[HSE06 on r2SCAN geometries] amorphous In-Ga-Zn-O (In:Ga:Zn = 1:2:1), O atom (bonded to 3 Ga; 2.89 Å from the defect) at an O vacancy (charge 0; the missing O was bonded to 1 In and 2 Ga; nearest metals Ga at 1.4 Å, Ga at 1.5 Å, In at 3.3 Å, In at 3.4 Å and Ga at 3.5 Å) (remark: such values missed their lab check; a learned potential made the glass; includes a lasting rearrangement of the glass): C_Q(¹⁷O) = 6.59 MHz
[ωB97M-V with measured sublimation enthalpies and rev-vdW-DF2's formation energy of the solid] reaction 2 Co(iPr-amd)2(g) + SiH2I2(g) → Co2Si(s) + 2 HiPr-amd(g) + 2 CH3CH(CH3)NCCH2(g) + 2 CH3CN(g) + C2H4(g) + 2 H2(g) + 2 HI(g), HiPr-amd: N,N'-diisopropylacetamidine, iPr-amd: N,N'-diisopropylacetamidinate (remark: this method missed its lab check): ΔH(298 K) of reaction = 4.49 eV
[PBE0-D3(BJ) on r2SCAN+rVV10 geometries] amorphous GeSe, reaction Ge-Ge + NH3 → Ge-NH2 + H-Ge of one molecule with one Ge-Ge bond, at the bond with the lowest transition state found (remark: barely checked against measurements; a learned potential made the glass; probably about 0.2 eV too low, to judge by coupled cluster on molecules): reaction barrier measured from the molecule's most stable state beside the bond = 1.13 eV
[PBEsol] Co [Fm-3m], free-standing wire, 1 nm across and running along [100],, 26 atoms per repeat (remark: a lower magnetic state may have been missed): density of states at the Fermi level = 1.13 states/(eV atom)
[RPBE//rev-vdW-DF2] oxygen atom adsorbed on Al/Rh-terminated RhAl (110) with a prior O coverage of 5.9 per nm², 1.01 nm² cell (remark: the same calculation in rev-vdW-DF2 missed its lab check on clean surfaces): ΔE_f [H2O(g)/H2(g) reference] = -0.10 eV, ΔE_ads relative to the clean surface (positive = weaker adsorption) = 0.03 eV
[r2SCAN on HSE06 geometries] MgO [Fm-3m], Os_Mg, charge +2, spin 1, about D4h symmetry, nucleus: O with 1 Os at 2.05 Å and 5 Mg at 2.14 to 2.21 Å, 2.05 Å from the atom with the most spin, mean of 4 alike (remark: in a test radical the isotropic part was over 25% off the all-electron value): isotropic ¹⁷O HFCC = -3.72 MHz, ¹⁷O anisotropic HFCC A_aniso (A∥ = A_iso + 2A_aniso) = -4.49 MHz
[r2SCAN] F on O's site in amorphous In-Zn oxide (In:Zn = 2:1) (remark: a learned potential made the glass; not checked against measurements; a lower hop is often missed; one hop doesn't show how mobile it is; the sites that gave a value needn't be typical): σ_site of the lowest single-jump barrier for F migration, charge +1 = 0.31 eV
[PBE0-D3(BJ)//ωB97X-D3(BJ)] gas-phase reaction In(CH3)I2 + HI → InI3 + CH4: 298 K reaction enthalpy = -144.1 kJ mol⁻¹
[PBE0-D3(BJ)/SMD//B3LYP-D4] Si–Si bond scission by NH2O⁻ in water for the silicon model cluster SiHF2–SiH3, 3 further explicit waters, etchant at 1 mol/L, associative path (remark: this method missed its lab check; no saddle was found, so a constrained structure stands in for it): free energy of the Si–O bond-forming transition state TS1 relative to the isolated reactants at 25 °C = 26.5 kJ mol⁻¹
[ωB97M-V//ωB97X-D3(BJ)] the gas-phase protolysis RhCl(PF3)2 + (CH3)2NNH2 → Rh(CH3N(CH3)NH)(PF3)2 + HCl (remark: this method missed its lab check on activation energies; the saddle lies below the separated products): activation enthalpy at 298 K relative to the separated reactants on the singlet surface = -49.5 kJ mol⁻¹
[r2SCAN+rVV10] one Zr atom on free-standing pristine monolayer 1T-HfSe2 (remark: this method missed its lab check; may not be converged): E_ads at the most favorable site, referenced to the isolated atom, positive for binding = 4.48 eV, ΔE_TS for atom permeation, referenced to the gas-phase atom = -2.41 eV, relative energy of the deepest site (zero: Zr atom in its bulk) = 1.48 eV, transition-state energy for passing through the sheet, relative to bulk Zr = 3.55 eV
[HSE06] regular O atom (as a self-trapping site) near the interface of amorphous HfO2 on amorphous InGaZn4O7, 3.6 Å into the amorphous HfO2 from interface 2, at a site bonded to 3 Hf (remark: one site in one model; the glass itself may hold the carrier; not converged with the cell's size; this method missed its lab check): thermodynamic transition level ε(+2/+1) relative to the valence band maximum of amorphous InGaZn4O7 = 0.95 eV, conduction band minimum of amorphous InGaZn4O7 minus the (+2/+1) charge transition level = 1.52 eV, thermodynamic transition level ε(+2/+1) relative to the valence band maximum of amorphous HfO2 = 0.87 eV, conduction band minimum of amorphous HfO2 minus the (+2/+1) charge transition level = 4.69 eV
[HSE06+rVV10 on r2SCAN+rVV10 geometries] one Zr atom on suspended single-layer 1T-ZrS2 with a closest-spaced pair of V_S, one per face (remark: not checked against measurements; the empty opening is metastable; assumes that the spin changes freely): energy barrier for passing through the monolayer from the landing site = 1.96 eV, E_b for penetration through the sheet, from the most stable site = 2.40 eV
[PBEsol on r2SCAN geometries] additional palladium atom in the amorphous Ti37Al27C36 matrix, relaxed from the largest voids, mean over sites (remark: the same calculation in r2SCAN missed its lab check; a learned potential made the glass; an estimate, as the glass settled further at some sites; single hops understate the barrier to diffusion): transition-state solution energy for the easiest hop, relative to bulk palladium = -0.31 eV
[HSE06 (relaxed in HSE06)] self-trapped holes (a peroxide at charge +2) in amorphous Ga-Zn oxide (Ga:Zn = 1:1), on atoms within a few Å of an O site at the top of the valence band, originally bonded to Ga at 1.85 Å, Zn at 1.92 Å, Zn at 2.04 Å (remark: a learned potential made the glass; not checked against measurements, and a related check on crystals missed; one site in one model; a lower form of another sort isn't counted): effective U of the defect = -1.02 eV
[ωB97M-V/C-PCM//B3LYP-D4] Si(NH2)2(OH)-NH2 + N(CH3)4⁺/OH⁻ reaction in water (Si–N cleavage, silicon nitride cluster model), 3 further explicit waters, etchant at 1 mol/L, its parts already together, associative path (remark: this method missed its lab check; ωB97M-V's Si-N barriers are far below those from measured etch rates): effective activation Gibbs energy at 25 °C (maximum rise above the lowest preceding minimum, reactants included) = 63.1 kJ mol⁻¹, log10 of the pseudo-first-order Eyring rate constant per bond in s⁻¹ at 25 °C and 1 mol/L preassociated etchant = 1.7